Computed values

| formula | system | functional | remark | result |
|---|---|---|---|---|
| La on Al's site in a stack of amorphous Al2O3 between Ru(0001) electrodes | 4.1 Å from the electrode's outer plane at interface 1, in the amorphous Al2O3, at a site bonded to 5 O, 10.5×10¹³ per cm² | DFT (r2SCAN) | one site in one model; the defect moves or rebonds away from this site | number of electrons transferred from the defect to the electrode (Bader) 0.01; qB(La), the net Bader charge 2.17 e; closest-neighbor bond length of the La atom, to O 2.290 Å |
| N on O's site in a stack of monoclinic HfO2(010) between TiN(001) electrodes with 3.7 more O per nm² | 4.3 Å from the electrode's outer plane at interface 1, in the monoclinic HfO2, at a site bonded to 3 Hf, 9.4×10¹³ per cm² | DFT (r2SCAN) | one site in one model | number of electrons transferred from the defect to the electrode (Bader) -0.36; qB(N), the net Bader charge -1.75 e; closest-neighbor bond length of the N atom, to Hf 2.030 Å |
| O_i in an m-HfO2(010) stack with Mo(110) electrodes on both sides | 3.5 Å from the electrode's outer plane at interface 1, in the monoclinic HfO2, 9.4×10¹³ per cm² | hybrid DFT (HSE06) | one site in one model; the defect moves or rebonds away from this site | number of electrons transferred from the defect to the electrode (Bader) -0.99; closest-neighbor bond length of the O atom, to Hf 2.030 Å; qB(O), the net Bader charge -1.36 e |